With r²SCAN+rVV10, we obtain for LiGa2IBr6 in P1, #1 a V/N of 33.4 A^3/atom.
With r2SCAN, we obtain for Rb2OsO4 in P-62m, #189 a largest local moment of 0.62 μB, a magnetization of 0.00 T and an energetic preference for ferromagnetism over the lowest-lying alternative ordering of -189 meV per magnetic atom.
Calculations on Li17Sr2 in R-3m, #166 with r2SCAN yield a mass per unit volume of 1.02 g/cm³, an E_hull (compound itself excluded from the hull) of 5 meV per atom, an atomisation energy per atom of 1.60 eV/atom and a total density of states (TDOS) at E_F of 0.55 per eV per atom.
With PBE, we obtain for RhVCl6 in Fdd2, #43 a net magnetic moment μ of 0.00 Bohr magnetons per atom.
With r2SCAN, we obtain for BaMnCuAs2 in P42/mmc, #131 a largest local moment of 3.83 μB, a magnetization of 0.42 T, an absolute value of the spin polarization at E_F of 100 % and an energetic preference for ferromagnetism over the lowest-lying alternative ordering of 63 meV per magnetic atom.
Calculations on Li2CrVO4 in P4122, #91 with r2SCAN yield a current spin polarization P (maximized over direction) of 0.0 %, a maximal altermagnetic spin-splitting energy of 0.00 eV, an average altermagnetic (AM) splitting of opposite-spin bands of 0.000 eV and an E(lowest non-altermagnetic order) − E(lowest altermagnetic order) of -53.6 meV per magnetic atom.
Calculations on CsAgCu2Te2 in P-1, #2 with HSE06 yield a computed minimum direct band gap of 1.27 eV.
With r²SCAN+rVV10, we obtain for BiAl4Se5 in Amm2 (remark: the crystal is unstable) a decomposition energy for Se(s) loss of 1.62 eV per Se atom.